DFT results

ordered In0.4Ga0.6As0.4Sb0.6 (R3m), +1.6% biaxial strain in the (0001) plane
functional: GAM
V/N: 32 Å³/atom